Simulation summary

Task: estimate the DFT (LDA) result for Cd₂BaS₃ in Immm, No. 71.
Answer: volume per atom 22.8 Å³ per atom

Task: estimate the DFT-PBEsol result for SnNiSb in R-3m, No. 166.
Answer: volume per atom 20.4 Å³ per atom